DFT results

Task: estimate the HSE06 result for Ca2Ag3Ga in Cm.
Answer: formation energy -0.32 eV atom⁻¹

Task: estimate the PBEsol result for ZrVCu2Ge4 in P4mm.
Answer: formation energy -0.36 eV atom⁻¹

Q: What does r²SCAN+D3(BJ)-ATM give for Cs2AsOF5 in I4mm?
A: The formation energy is -2.58 eV atom⁻¹.

Q: What does r²SCAN give for HfGe2TiO8 in Cmmm?
A: The formation energy is -2.70 eV atom⁻¹.

Q: What does HSE06 give for HfTi2Mg in P4/mmm?
A: The formation energy is 0.22 eV atom⁻¹.

Task: estimate the RPA@r²SCAN result for LiBC (lithium borocarbide) in P-6m2 (remark: doubtful: it includes the strain energy of another functional's geometry).
Answer: formation energy -0.44 eV atom⁻¹

Q: What does HSE06 give for AuPd2In in I4/mmm (remark: doubtful: it includes the strain energy of another functional's geometry)?
A: The formation energy is -0.58 eV atom⁻¹.

Task: estimate the vdW-DF-cx result for ScAuO2 in R-3m.
Answer: formation energy -2.34 eV atom⁻¹

Q: What does PBEsol give for MgCd2SSe2 in Cmc2_1?
A: The formation energy is -0.83 eV atom⁻¹.

Task: estimate the optPBE-vdW result for LaYCu2 in P4/mmm.
Answer: formation energy -0.24 eV atom⁻¹

Q: What does PET-OMat-S (machine-learned potential) give for Si4As7N in R3?
A: The formation energy is 0.14 eV atom⁻¹.

Task: estimate the r²SCAN result for Ca8LiPd3 in P422.
Answer: formation energy -0.37 eV atom⁻¹